Q: What does r²SCAN give for half-Heusler TiPtSn?
A: The calculated band gap is 0.98 eV.

Task: estimate the HSE06 result for C$_{4}$H$_{2}$O$_{2}$SCl$_{2}$ [C2/c, #15].
Answer: calculated band gap 3.22 eV

Task: estimate the HSE06 result for KLi$_{2}$FeO$_{3}$ [Cmcm, #63].
Answer: calculated band gap 4.48 eV

Q: What does HSE06 give for Li$_{2}$Mg$_{3}$Si$_{2}$ [R$\bar{3}$m, #166]?
A: The calculated band gap is 0.00 eV.

Task: estimate the HSE06 result for Ca$_{2}$Mn$_{3}$O$_{8}$ [C2/m, #12].
Answer: calculated band gap 3.53 eV

Q: What does HSE06 with spin-orbit coupling give for In$_{8}$BiAs$_{7}$ [F$\bar{4}$3m, #216]?
A: The calculated band gap is 0.00 eV.

Task: estimate the r2SCAN+rVV10 result for NaGaSe$_{2}$ [I4/mcm, #140].
Answer: calculated band gap 2.04 eV

Q: What does HSE06 give for cubic SrF2 [Fm-3m]?
A: The calculated band gap is 9.02 eV.